Computed values

Formula	Case	Theory	Remark	Energy relative to the polar Pca21 film [meV per formula unit]
scandium-doped ZrO2 in the polar Pca2_1 phase, Sc on 6.25% of cation sites with compensating V_O on 1.56% of O sites	epitaxially strained to the (111) plane of the polar phase at +3% biaxial strain, in its own lowest-energy orientation, single Zr30Sc2O63 SQS	r²SCAN	not checked against measurements; the polar phase is strongly distorted; the best-oriented polar phase is strongly distorted	0.0
antipolar orthorhombic (Pbca) ZrO2 doped with 3.12 cat.% Sr, charge-compensated by oxygen vacancies on 1.56% of the O sites	epitaxially strained to the (111) plane of the polar phase at -1% biaxial strain, in its own lowest-energy orientation, single Zr31SrO63 SQS	r²SCAN+rVV10	not checked against measurements	-17.3
antipolar orthorhombic (Pbca) Hf0.5Zr0.5O2 doped with 6.25 cat.% Sc, charge-compensated by oxygen vacancies on 1.56% of the O sites	epitaxially strained to the (001) plane of the polar phase at -3% biaxial strain, in its own lowest-energy orientation, single Hf15Zr15Sc2O63 SQS	HSE06 on r²SCAN+rVV10 geometries	not checked against measurements	-83.7
antipolar HfO2, orthorhombic, SG 61 (Pbca)	in-plane cell vectors of the polar phase's (111) plane scaled by +2% biaxial strain, own orientation of lowest energy	r²SCAN+rVV10	not checked against measurements	-8.8
magnesium-doped HfO2 in the polar Pca2_1 phase, Mg on 3.12% of cation sites with compensating V_O on 1.56% of O sites	epitaxially strained to the (111) plane of the polar phase at +2% biaxial strain, in its own lowest-energy orientation, single Hf31MgO63 SQS	LDA	not checked against measurements	0.0
polar orthorhombic (Pca21) HfO2 with Ce on 6.25% of the cation sites	epitaxially strained to the (111) plane of the polar phase at +2% biaxial strain, in its own lowest-energy orientation, single Hf30Ce2O64 SQS	PBEsol	not checked against measurements	0.0
antipolar orthorhombic (Pbca) ZrO2 doped with 6.25 cat.% Gd, charge-compensated by oxygen vacancies on 1.56% of the O sites	epitaxially strained to the (001) plane of the polar phase at +2% biaxial strain, in its own lowest-energy orientation, single Zr30Gd2O63 SQS	LDA	not checked against measurements	-19.5
tetragonal P42/nmc Hf0.5Zr0.5O2	epitaxially strained to the (001) plane of the polar phase at 0% biaxial strain, in its own lowest-energy orientation, single Hf16Zr16O64 SQS	r²SCAN	the same calculation in r2SCAN+rVV10 missed its lab check	60.0
charge-compensated Gd-doped tetragonal Hf0.5Zr0.5O2 (P42/nmc) with Gd on 6.25% of cation sites and vacancies on 1.56% of O sites	epitaxially strained to the (001) plane of the polar phase at -1% biaxial strain, in its own lowest-energy orientation, single Hf15Zr15Gd2O63 SQS	r²SCAN	the same calculation in r2SCAN+rVV10 missed its lab check; the tetragonal cell is distorted, and is tetragonal only on average	29.8
orthorhombic antipolar HfO2 (space group No. 61, Pbca) containing uncompensated oxygen vacancies on 1.56% of the O sublattice	epitaxially constrained to the polar phase's +2% biaxially strained (001) plane, in its own most stable orientation, Hf32O63 cell	r²SCAN+rVV10	not checked against measurements	-25.5
tetragonal P42/nmc ZrO2	in-plane cell vectors of the polar phase's (111) plane scaled by +2% biaxial strain, own orientation of lowest energy	PBEsol	the same calculation in r2SCAN+rVV10 missed its lab check	19.9
magnesium-doped ZrO2 in the polar Pca2_1 phase, Mg on 3.12% of cation sites with compensating V_O on 1.56% of O sites	epitaxially strained to the (001) plane of the polar phase at -2% biaxial strain, in its own lowest-energy orientation, single Zr31MgO63 SQS	r²SCAN	not checked against measurements	-23.2
antipolar orthorhombic (Pbca) ZrO2 doped with 3.12 cat.% Ba, charge-compensated by oxygen vacancies on 1.56% of the O sites	epitaxially strained to the (111) plane of the polar phase at -1% biaxial strain, in its own lowest-energy orientation, single Zr31BaO63 SQS	PBEsol	not checked against measurements	-16.8
nonpolar orthorhombic Pbcn polymorph of HfO2 at an Ti cation fraction of 6.25%	epitaxially strained to the (001) plane of the polar phase at -3% biaxial strain, in its own lowest-energy orientation, single Hf30Ti2O64 SQS	HSE06 on r²SCAN+rVV10 geometries	not checked against measurements	-107.0
O-deficient, La-doped monoclinic Hf0.5Zr0.5O2 (P21/c), 6.25% of cation sites holding La and 1.56% of O sites empty for charge neutrality	epitaxially strained to the (001) plane of the polar phase at -1% biaxial strain, in its own lowest-energy orientation, single Hf15Zr15La2O63 SQS	r²SCAN	not checked against measurements	-17.9
O-deficient, Ca-doped monoclinic ZrO2 (P21/c), 3.12% of cation sites holding Ca and 1.56% of O sites empty for charge neutrality	epitaxially strained to the (001) plane of the polar phase at -2% biaxial strain, in its own lowest-energy orientation, single Zr31CaO63 SQS	LDA	not checked against measurements	-19.2